First-principles data

formula & symmetry & functional & elastic stiffness constant C46 [GPa] \\
\hline
As4 Fe4 Zr3 & Pm, #6 & r2SCAN & -3.1 \\